MACE-MPA-0 (machine-learned potential) run on Mn4FeNi3 in Fmm2 finished: transverse speed of sound in a polycrystal = 3.042 km/s, elastic Debye temperature = 450.7 K
BEEF-vdW run on Ag2NiSnS4 in Fmm2, no. 42 finished: formation energy = -0.25 eV/atom